DFT results

Within r2SCAN on HSE06 geometries, a complex of a carbon-on-oxygen substitution and a hafnium-on-zirconium substitution (C_O–Hf_Zr) in monoclinic zirconia (space group P2_1/c, #14) (charge -1, spin 1/2, on the O site with 4 Zr at a mean 2.21 Å, about C1 symmetry, nucleus: C with 3 Zr at 2.17 to 2.27 Å and 1 Hf at 2.23 Å, part of the defect and with the most spin) (remark: this charge is never the stable one) is found to have a ∫(ρ↑ − ρ↓) dV over the atom's Voronoi cell of 0.683 electrons.
Within HSE06, S on N's site next to a vacancy of N in wurtzite AlN (space group P63mc) (charge -1, spin 1/2, about C1 symmetry, nucleus: S with 4 Al at 2.21 to 2.33 Å, part of the defect, 3.46 Å from the atom with the most spin) (remark: the isotropic part lacks core polarization) is found to have a smallest-magnitude principal component of A(³³S) of 2.55 MHz, a principal component of A(³³S) with the second-largest magnitude of 2.73 MHz and a ³³S principal hyperfine coupling constant of largest magnitude of 3.11 MHz.
Within PBE0-D3(BJ)/SMD//B3LYP-D4, the aqueous cleavage of the Si-H bond of SiH(CH3)2-H (a cluster model of hydrogen-rich SiC or SiCO) by F⁻ (3 further explicit waters, etchant at 1 mol/L, associative path) (remark: this method missed its lab check; the change with temperature is unreliable) is found to have a log10 of the reaction rate per bond in 1/s from the Eyring equation at 80 °C with 1 M etchant of -3.2.
Within HSE06, migration of the gallium interstitial in rhombohedral lanthanum aluminate (space group R-3c, #167) (path: the lowest for long-range travel along one line, charge +3) (remark: rough, as the host's stress is far from linear; a rival form or path lies close; not checked against measurements) is found to have a ΔVm (> 0 if the migration barrier rises under compression) of 5.6 Å^3, a slope of migration energy vs. tensile biaxial strain in the (001) plane of -258 meV/%, a lower limit over orientations of the slope of hopping barrier versus tensile strain, uniaxial loading along [100] of -302 meV/% and a max. dE_m/dε over orientations (uniaxial stress ∥ [100], tensile ε > 0) of 122 meV/%.
An ordered monolayer of the alkyne C8H6 (R-C≡CH → RCC* + ½ H2, R = phenyl) on bare (110) surface of RuAl (3.19 molecules/nm², 2 per cell) was studied in rev-vdW-DF2 (remark: this kind of calculation missed its lab check; r2SCAN+rVV10's magnetism here may be an artefact; such changes were mostly too negative), where its work function change upon coating equals -1.05 eV.
Within DD-PBE0 on HSE06 geometries, Mn on Ga's site next to Sc on Ga's site in wurtzite GaN (space group P63mc) (charge -1, spin 5/2, about Cs symmetry, nucleus: Mn with 4 N at 2.06 to 2.08 Å, part of the defect and with the most spin) is found to have a ∫(ρ↑ − ρ↓) dV over the atom's Voronoi cell of 4.508 electrons.
the reaction Al(CH3CH(CH2)CH3)3(g) + NiCp(NO)(g) → NiAl(s) + 4/5 CpH(g) + CH3CH(CH3)CH3(g) + 2 CH3C(CH2)CH3(g) + CO(g) + 3/5 H2(g) + 1/2 N2(g) was studied in r2SCAN+rVV10//rev-vdW-DF2 (remark: this method missed its lab check, putting depositions too far uphill), where its ΔE_rxn (electronic) equals -1.47 eV, its reaction free energy at 200 °C with each gas at 1 bar equals -4.59 eV, its reaction free energy at 300 °C with each gas at 1 bar equals -5.17 eV and its reaction free energy at 400 °C with each gas at 1 bar equals -5.75 eV.
Si2H6* → 2 SiH3* on mixed Ni/Si-terminated NiSi(111) with 1.7 CH2CHCH2/nm² preadsorbed (A = 1.16 nm²) was studied in optB88-vdW//rev-vdW-DF2 (remark: the same calculation in rev-vdW-DF2 missed its lab check on clean surfaces' barriers; the saddle has no imaginary mode on a rigid slab; the surface itself rearranges; an earlier saddle may be higher), where its reverse activation barrier from the separately adsorbed products equals 1.57 eV and its transition-state energy relative to the gas-phase reactant equals -0.34 eV.
Within r2SCAN molecular dynamics, the arsenic recoil atom in AlAs (aluminum arsenide) (space group F-43m, #216) ([0.17 -1 0.01] recoil in a 144-atom cell at 0 K, 4-fold Al coordination, launched 48° from the vector to a bonded neighbour, initial line of flight passing 1.6 Å from the Al atom 4.4 Å ahead) is found to have a maximum kinetic energy of any atom other than the PKA at a recoil energy of 6.91 eV of 0.8 eV, a maximum kinetic energy of any atom other than the PKA at a recoil energy of 8.29 eV of 1.3 eV, a maximum kinetic energy of any atom other than the PKA at a recoil energy of 9.95 eV of 1.0 eV, a maximum kinetic energy of any atom other than the PKA at a recoil energy of 11.9 eV of 1.2 eV, a maximum kinetic energy of any atom other than the PKA at a recoil energy of 14.3 eV of 1.8 eV and a maximum kinetic energy of any atom other than the PKA at a recoil energy of 15.7 eV of 1.6 eV.
Within HSE06+D3(BJ)//r2SCAN+rVV10, Zn_4 on the (101) face of α-cristobalite SiO2, single silanol number 4.9 OH/nm² (most stable cluster geometry obtained, surface reaction not included) (remark: the same calculation in r2SCAN+rVV10 missed its lab check) is found to have an Eb/n relative to isolated adatoms (positive = attractive) of 0.09 eV, an Eb/n relative to isolated gas-phase atoms (positive = bound) of 0.37 eV and an energy required to break up into separate 2- and 2-atom clusters on the surface of 0.22 eV.
The etch step (*N)2Si(OH)2 + H2O(g) + H2O(g) → (*N)Si(OH)3 + *NH + H2O(g) (H2O breaking the Si-N back bond, with a second H2O as the proton's relay; once the site has reacted with 1 H2O) on amorphous Si3N4 surface terminated with 4.3 NH2 and 4.3 NH per nm² (Si site with initial bond lengths Si-O 1.63, 1.66 Å and Si-N 1.75, 1.79 Å, breaking the 1.75 Å bond, 1.16 nm² cell) was studied in r2SCAN+rVV10 (remark: not checked against measurements; a better way to the gas may need less; its edge-sharing tetrahedra may be unusually reactive; one patch of a glass that a learned potential made; one site of one small amorphous model; the surface is metastable, as it has a lower form), where its desorption energy of the gas-phase product equals 0.37 eV.
CO/PtSi(011) (b < a < c setting, Si-terminated) with 5.1 Cl/nm² preadsorbed (A = 1.58 nm²) was studied in optB88-vdW//rev-vdW-DF2 (remark: the same calculation in rev-vdW-DF2 missed its lab check on clean surfaces), where its adsorption energy (negative values indicate binding) equals -0.46 eV and its change in E_ads with respect to the pristine surface (positive = less strongly bound) equals 0.15 eV.